{"compound": "baddeleyite-type HfO2", "system": "fluorine atom occupying an oxygen lattice site complexed with a lanthanum atom occupying a hafnium lattice site, ground-state structure at each charge state q", "method": "DD-r2SCAN", "remark": "not checked against measurements", "lowest principal value of the elastic dipole (positive if it expands the crystal) (charge -2, Fermi level at the valence band top) [eV]": 16.3, "middle principal value of the elastic dipole (positive if it expands the crystal) (charge -2, Fermi level at the valence band top) [eV]": 20.7, "highest principal value of the elastic dipole (positive if it expands the crystal) (charge -2, Fermi level at the valence band top) [eV]": 27.2}
{"compound": "α-quartz SiO2", "space_group": "P3221", "system": "hafnium atom occupying a silicon lattice site complexed with a sulfur atom occupying an oxygen lattice site, ground-state structure at each charge state q", "method": "r2SCAN", "remark": "the supercell may bias an open shell's anisotropy; not checked against measurements", "lowest principal value of the elastic dipole (positive if it expands the crystal) (charge +1, Fermi level at the valence band top) [eV]": -1.0, "middle principal value of the elastic dipole (positive if it expands the crystal) (charge +1, Fermi level at the valence band top) [eV]": 4.4, "highest principal value of the elastic dipole (positive if it expands the crystal) (charge +1, Fermi level at the valence band top) [eV]": 14.5}
{"compound": "argutite (GeO2)", "system": "interstitial sulfur atom, most stable configuration on the diffusion path", "method": "r2SCAN", "remark": "a rival form or path lies close; not checked against measurements", "lowest principal value of the elastic dipole (positive if it expands the crystal) (charge 0) [eV]": 18.2, "middle principal value of the elastic dipole (positive if it expands the crystal) (charge 0) [eV]": 27.4, "highest principal value of the elastic dipole (positive if it expands the crystal) (charge 0) [eV]": 54.1}
{"compound": "BN", "space_group": "F-43m", "system": "silicon atom occupying a boron lattice site complexed with a nitrogen monovacancy, ground-state structure at each charge state q", "method": "r2SCAN", "remark": "not checked against measurements", "lowest principal value of the elastic dipole (positive if it expands the crystal) (charge +2, Fermi level at the valence band top) [eV]": 2.5, "middle principal value of the elastic dipole (positive if it expands the crystal) (charge +2, Fermi level at the valence band top) [eV]": 17.5, "highest principal value of the elastic dipole (positive if it expands the crystal) (charge +2, Fermi level at the valence band top) [eV]": 17.5}
{"compound": "diamond cubic Si", "space_group": "Fd-3m", "system": "Ag on Si's site next to interstitial H, in its lowest form at each charge", "method": "DD-r2SCAN", "lowest principal value of the elastic dipole (positive if it expands the crystal) (charge -1, Fermi level at the valence band top) [eV]": 0.4, "middle principal value of the elastic dipole (positive if it expands the crystal) (charge -1, Fermi level at the valence band top) [eV]": 5.8, "highest principal value of the elastic dipole (positive if it expands the crystal) (charge -1, Fermi level at the valence band top) [eV]": 10.6}
{"compound": "corundum (Al2O3)", "system": "lanthanum atom occupying an aluminum lattice site complexed with a silicon atom occupying an aluminum lattice site, ground-state structure at each charge state q", "method": "DD-r2SCAN", "remark": "the pair may not be bound; the supercell may bias an open shell's anisotropy; not checked against measurements", "lowest principal value of the elastic dipole (positive if it expands the crystal) (charge +2, Fermi level at the valence band top) [eV]": 22.7, "middle principal value of the elastic dipole (positive if it expands the crystal) (charge +2, Fermi level at the valence band top) [eV]": 28.0, "highest principal value of the elastic dipole (positive if it expands the crystal) (charge +2, Fermi level at the valence band top) [eV]": 33.0}
{"compound": "baddeleyite (ZrO2)", "system": "calcium atom occupying a zirconium lattice site complexed with a niobium atom occupying a zirconium lattice site, ground-state structure at each charge state q", "method": "DD-r2SCAN", "remark": "the supercell may bias an open shell's anisotropy; not checked against measurements", "lowest principal value of the elastic dipole (positive if it expands the crystal) (charge -2, Fermi level at the valence band top) [eV]": 2.6, "middle principal value of the elastic dipole (positive if it expands the crystal) (charge -2, Fermi level at the valence band top) [eV]": 5.9, "highest principal value of the elastic dipole (positive if it expands the crystal) (charge -2, Fermi level at the valence band top) [eV]": 14.2}
{"compound": "w-AlN", "system": "titanium atom occupying an aluminum lattice site complexed with an yttrium atom occupying an aluminum lattice site, ground-state structure at each charge state q", "method": "r2SCAN", "remark": "not checked against measurements", "lowest principal value of the elastic dipole (positive if it expands the crystal) (charge 0) [eV]": 13.3, "middle principal value of the elastic dipole (positive if it expands the crystal) (charge 0) [eV]": 26.4, "highest principal value of the elastic dipole (positive if it expands the crystal) (charge 0) [eV]": 28.0}
{"compound": "c-In2O3", "system": "nitrogen atom occupying an oxygen lattice site complexed with a zirconium atom occupying an indium lattice site, ground-state structure at each charge state q", "method": "r2SCAN", "remark": "not checked against measurements", "lowest principal value of the elastic dipole (positive if it expands the crystal) (charge 0) [eV]": 0.6, "middle principal value of the elastic dipole (positive if it expands the crystal) (charge 0) [eV]": 0.9, "highest principal value of the elastic dipole (positive if it expands the crystal) (charge 0) [eV]": 2.1}
{"compound": "zinc blende GaAs", "system": "arsenic antisite on the gallium site complexed with a beryllium atom occupying a gallium lattice site, ground-state structure at each charge state q", "method": "DD-r2SCAN", "lowest principal value of the elastic dipole (positive if it expands the crystal) (charge 0) [eV]": -2.9, "middle principal value of the elastic dipole (positive if it expands the crystal) (charge 0) [eV]": -2.9, "highest principal value of the elastic dipole (positive if it expands the crystal) (charge 0) [eV]": -1.4}
{"compound": "zinc-blende GaP", "space_group": "F-43m", "system": "Mg on Ga's site next to a vacancy of Ga, in its lowest form at each charge", "method": "DD-r2SCAN", "remark": "not checked against measurements", "lowest principal value of the elastic dipole (positive if it expands the crystal) (charge -2, Fermi level at the valence band top) [eV]": -22.9, "middle principal value of the elastic dipole (positive if it expands the crystal) (charge -2, Fermi level at the valence band top) [eV]": 0.2, "highest principal value of the elastic dipole (positive if it expands the crystal) (charge -2, Fermi level at the valence band top) [eV]": 1.2}
{"compound": "cubic BAs", "space_group": "F-43m", "system": "As on B's site next to Be on B's site, in its lowest form at each charge", "method": "DD-r2SCAN", "remark": "not checked against measurements", "lowest principal value of the elastic dipole (positive if it expands the crystal) (charge +1, Fermi level at the valence band top) [eV]": 18.8, "middle principal value of the elastic dipole (positive if it expands the crystal) (charge +1, Fermi level at the valence band top) [eV]": 20.2, "highest principal value of the elastic dipole (positive if it expands the crystal) (charge +1, Fermi level at the valence band top) [eV]": 20.6}
{"compound": "tetragonal rutile SnO2", "system": "fluorine atom occupying an oxygen lattice site complexed with an indium atom occupying a tin lattice site, ground-state structure at each charge state q", "method": "r2SCAN", "remark": "not checked against measurements", "lowest principal value of the elastic dipole (positive if it expands the crystal) (charge 0) [eV]": 2.3, "middle principal value of the elastic dipole (positive if it expands the crystal) (charge 0) [eV]": 6.7, "highest principal value of the elastic dipole (positive if it expands the crystal) (charge 0) [eV]": 8.4}
{"compound": "ZrSiO4", "space_group": "I41/amd", "system": "aluminum atom occupying a silicon lattice site complexed with a phosphorus atom occupying a silicon lattice site, ground-state structure at each charge state q", "method": "DD-r2SCAN", "remark": "not checked against measurements", "lowest principal value of the elastic dipole (positive if it expands the crystal) (charge 0) [eV]": 3.5, "middle principal value of the elastic dipole (positive if it expands the crystal) (charge 0) [eV]": 3.5, "highest principal value of the elastic dipole (positive if it expands the crystal) (charge 0) [eV]": 6.3}
{"compound": "hexagonal GaN", "system": "lithium atom occupying a gallium lattice site complexed with an interstitial hydrogen atom, ground-state structure at each charge state q", "method": "DD-r2SCAN", "remark": "not checked against measurements", "lowest principal value of the elastic dipole (positive if it expands the crystal) (charge 0) [eV]": 4.5, "middle principal value of the elastic dipole (positive if it expands the crystal) (charge 0) [eV]": 6.8, "highest principal value of the elastic dipole (positive if it expands the crystal) (charge 0) [eV]": 7.7}
{"compound": "4H-SiC", "system": "magnesium atom occupying a silicon lattice site complexed with an oxygen atom occupying a carbon lattice site, ground-state structure at each charge state q", "method": "r2SCAN", "remark": "not checked against measurements", "lowest principal value of the elastic dipole (positive if it expands the crystal) (charge -1, Fermi level at the valence band top) [eV]": 5.3, "middle principal value of the elastic dipole (positive if it expands the crystal) (charge -1, Fermi level at the valence band top) [eV]": 7.9, "highest principal value of the elastic dipole (positive if it expands the crystal) (charge -1, Fermi level at the valence band top) [eV]": 17.3}